[r2SCAN+rVV10] K1 Sb1 Se1 Te1 (space group No. 156): electron DOS mass m_de = 0.24 m₀, effective density of states in the conduction band at room temperature = 2.9e+18 per cm³, splitting between the lowest and second-lowest conduction bands = 0.91 eV, effective mass (holes) = 0.86 m₀, hole DOS mass m_dh = 4.0 m₀, hole effective density of states (Nv) at room temperature = 2e+20 per cm³
[r2SCAN] Cr1 O6 Pu1 Rb1 (space group No. 4): electron DOS mass m_de = 6.6 m₀, effective density of states in the conduction band at room temperature = 4.2e+20 per cm³, energy separation to the next conduction band of the same spin = 0.00 eV, energy of the opposite-spin conduction band minimum above the CBM = 0.02 eV, hole DOS mass m_dh = 28 m₀, hole effective density of states (Nv) at room temperature = 3.7e+21 per cm³
[r2SCAN+rVV10] Ag1 Ba1 Nb1 S4 (space group No. 11): electron DOS mass m_de = 4.2 m₀, effective density of states in the conduction band at room temperature = 2.2e+20 per cm³, splitting between the lowest and second-lowest conduction bands = 0.00 eV, effective mass (holes) = 1.6 m₀, hole DOS mass m_dh = 2.5 m₀, hole effective density of states (Nv) at room temperature = 9.7e+19 per cm³
[r2SCAN+rVV10] Cs7 Fe4 Te8 (space group No. 9): electron DOS mass m_de = 12 m₀, effective density of states in the conduction band at room temperature = 1e+21 per cm³, energy separation to the next conduction band of the same spin = 0.00 eV, effective mass (holes) = 11 m₀, hole DOS mass m_dh = 6.9 m₀, hole effective density of states (Nv) at room temperature = 4.6e+20 per cm³
[r2SCAN] Ce3Ti2N6 (space group I4/mmm): electron DOS mass m_de = 9.8 m₀, effective density of states in the conduction band at room temperature = 7.7e+20 per cm³, energy separation to the next conduction band of the same spin = 0.00 eV, effective mass (holes) = 20 m₀, hole DOS mass m_dh = 20 m₀, hole effective density of states (Nv) at room temperature = 2.3e+21 per cm³
[r2SCAN] adolfpateraite (KUO2(SO4)(OH)·H2O): electron DOS mass m_de = 35 m₀, effective density of states in the conduction band at room temperature = 5.2e+21 per cm³, splitting between the lowest and second-lowest conduction bands = 0.00 eV, effective mass (holes) = 15 m₀, hole DOS mass m_dh = 10 m₀, hole effective density of states (Nv) at room temperature = 8.2e+20 per cm³
[r2SCAN] Ba1 F6 Hf1 (space group No. 67): electron DOS mass m_de = 11 m₀, effective density of states in the conduction band at room temperature = 9.5e+20 per cm³, splitting between the lowest and second-lowest conduction bands = 0.00 eV, effective mass (holes) = 3.2 m₀, hole DOS mass m_dh = 5.6 m₀, hole effective density of states (Nv) at room temperature = 3.3e+20 per cm³
[r2SCAN] Mn1 O1 Se6 Y4 (space group No. 186): electron DOS mass m_de = 4.6 m₀, effective density of states in the conduction band at room temperature = 2.5e+20 per cm³, energy separation to the next conduction band of the same spin = 0.00 eV, effective mass (holes) = 2.2 m₀, hole DOS mass m_dh = 5.3 m₀, hole effective density of states (Nv) at room temperature = 3.1e+20 per cm³
[r2SCAN+rVV10] Cs3 Dy2 S6 Y1 (space group No. 12): electron DOS mass m_de = 1.2 m₀, effective density of states in the conduction band at room temperature = 3.1e+19 per cm³, splitting between the lowest and second-lowest conduction bands = 0.58 eV, effective mass (holes) = 0.99 m₀, hole DOS mass m_dh = 1.9 m₀, hole effective density of states (Nv) at room temperature = 6.6e+19 per cm³
[r2SCAN+rVV10] C16H12Cl2HgN4O2 (space group P-1): electron DOS mass m_de = 3.1 m₀, effective density of states in the conduction band at room temperature = 1.3e+20 per cm³, splitting between the lowest and second-lowest conduction bands = 0.07 eV, effective mass (holes) = 5.3 m₀, hole DOS mass m_dh = 5.6 m₀, hole effective density of states (Nv) at room temperature = 3.3e+20 per cm³
[r2SCAN] CdTaO3F (space group P21/m): electron DOS mass m_de = 0.70 m₀, effective density of states in the conduction band at room temperature = 1.5e+19 per cm³, splitting between the lowest and second-lowest conduction bands = 0.61 eV, effective mass (holes) = 7.0 m₀, hole DOS mass m_dh = 14 m₀, hole effective density of states (Nv) at room temperature = 1.3e+21 per cm³
[r2SCAN] Ag9 B1 S6 (space group No. 1): electron DOS mass m_de = 0.17 m₀, effective density of states in the conduction band at room temperature = 1.8e+18 per cm³, splitting between the lowest and second-lowest conduction bands = 1.94 eV, effective mass (holes) = 1.6 m₀, hole DOS mass m_dh = 3.0 m₀, hole effective density of states (Nv) at room temperature = 1.3e+20 per cm³
[r2SCAN+rVV10] Au1 Cl2 Cs1 (space group No. 166): electron DOS mass m_de = 0.86 m₀, effective density of states in the conduction band at room temperature = 2e+19 per cm³, splitting between the lowest and second-lowest conduction bands = 2.65 eV, effective mass (holes) = 3.2 m₀, hole DOS mass m_dh = 6.5 m₀, hole effective density of states (Nv) at room temperature = 4.2e+20 per cm³
[r2SCAN+U] Bi1 Cr1 O6 Sr2 (space group No. 12): electron DOS mass m_de = 0.50 m₀, effective density of states in the conduction band at room temperature = 9e+18 per cm³, energy separation to the next conduction band of the same spin = 2.95 eV, energy of the opposite-spin conduction band minimum above the CBM = 0.05 eV, effective mass (holes) = 2.5 m₀, hole DOS mass m_dh = 1.7 m₀
[r2SCAN+rVV10] Ba1 Cl4 Cs2 (space group No. 55): electron DOS mass m_de = 0.54 m₀, effective density of states in the conduction band at room temperature = 1e+19 per cm³, splitting between the lowest and second-lowest conduction bands = 0.43 eV, effective mass (holes) = 10 m₀, hole DOS mass m_dh = 11 m₀, hole effective density of states (Nv) at room temperature = 9.3e+20 per cm³
[r2SCAN] Ag2 F4 Sr1 (space group No. 65): electron DOS mass m_de = 0.45 m₀, effective density of states in the conduction band at room temperature = 7.7e+18 per cm³, splitting between the lowest and second-lowest conduction bands = 4.53 eV, effective mass (holes) = 2.5 m₀, hole DOS mass m_dh = 5.6 m₀, hole effective density of states (Nv) at room temperature = 3.3e+20 per cm³